{"compound": "monoclinic HfZr3Sn4S16", "space_group": "P2/m, No. 10", "method": "rSCAN", "remark": "doubtful: it includes the strain energy of another functional's geometry", "enthalpy of mixing ΔH_mix from the Imma end members ZrSnS4 and HfSnS4 [meV per atom]": 0.093}